Simulation summary

Formula, Space group, System, Theory, Result
rhombohedral Na3S3SeV, R3m, same cell size and shape as Ag3VS3Se, GGA-PBEsol, lowest zone-centre optic mode frequency (negative when imaginary) -123.4 cm-1
tetragonal AsNaO4Zn, I-4, -, WC, conduction-band effective mass 0.45 mₑ